Simulation summary

band alignment in G0W0 (on r2SCAN's bands) gives the Tl$_{2}$ReTc$_{3}$O$_{16}$ (100) surface (P$\bar{1}$) an ionisation energy of the most stable surface (G₀W₀) of 9.65 eV and an EA (G0W0) of 5.73 eV.
r2SCAN+rVV10 gives Ba$_{2}$Ge$_{3}$Si (Imm2) a rigidity modulus of 25 GPa and a modulus of elasticity of 63 GPa.
r2SCAN+rVV10 predicts that LaGd$_{3}$ (P6$_{3}$/mmc) has a bulk modulus of 34 GPa.
r2SCAN gives the (10-17) surface of TiW4C5 (R-3m) a surface energy per unit area of 3.51 J/m².
r2SCAN gives silver metagermanate (Ag$_{2}$GeO$_{3}$) (P2$_{1}$2$_{1}$2$_{1}$) a density of 6.50 g/cm3, an energy relative to competing phases of 15 meV atom⁻¹ and a cohesion energy of 4.00 eV per atom.
r2SCAN gives the Ba$_{6}$Ti$_{3}$Te$_{2}$O$_{18}$ (150) surface (Imm2) (remark: perhaps lowered by a distortion) a surface energy per unit area of 0.90 J/m².
r2SCAN gives ZrAlSi (Cmcm) a volume per atom of 17.5 Å³/atom.
HSE06 predicts that SrSn2O3 (Ibca) has a theoretical minimum direct band gap of 2.91 eV, a theoretical band gap in the presence of spin-orbit coupling of 2.83 eV, a density of 4.94 g/cm3 and an energy relative to competing phases of 65 meV atom⁻¹.
r2SCAN gives CsHf$_{10}$CoZn$_{3}$Bi$_{4}$ (P4mm) a theoretical energy band gap of 0.00 eV.
r2SCAN gives the TlTa$_{2}$S$_{4}$ (001) surface (P2$_{1}$/m) a surface energy per unit area of 0.14 J/m².
r2SCAN gives interstitial H in Ru2Ir3ZnAlSi3 (C2/m) (remark: in a cell of 20 atoms) an E$_{bind}$ (single H interstitial) of -1.11 eV and a change in cell volume induced by one extra hydrogen atom of 6.8 Å^3.
r2SCAN predicts that ZrRuB (Pmma) has a bulk modulus of 232 GPa.